Li2O2 in P-6m2
functional: DFT-r2SCAN
net magnetic moment: 0.0 μB/atom

ThSbTe in P4/nmm
functional: vdW-DF-cx
net magnetic moment: 0.0 μB/atom

RaZn2P2 in P-3m1
functional: DFT-r2SCAN
net magnetic moment: 0.0 μB/atom

TaOI2F in Immm
functional: r2SCAN+rVV10
net magnetic moment: 0.0 μB/atom

SmNbO4 in P2/c
functional: DFT-r2SCAN
remark: 4f moments left out
net magnetic moment: 0.0 μB/atom

CsZn2AsH2 in P-3m1
functional: r2SCAN+rVV10
net magnetic moment: 0.0 μB/atom

CaNb2O6 in P-3
functional: DFT-HSE06
net magnetic moment: 0.0 μB/atom

RbBrO3 in R3m
functional: r2SCAN+rVV10
net magnetic moment: 0.0 μB/atom

β-B2O3 in Cmc21
functional: r2SCAN+rVV10
net magnetic moment: 0.0 μB/atom

cubic Zr2C
functional: DFT-r2SCAN
net magnetic moment: 0.0 μB/atom

PdTe in R3m
functional: DFT-r2SCAN
net magnetic moment: 0.0 μB/atom

ordered ZnSn0.5Ge0.5N2 in Pmn21
functional: DFT-r2SCAN
net magnetic moment: 0.0 μB/atom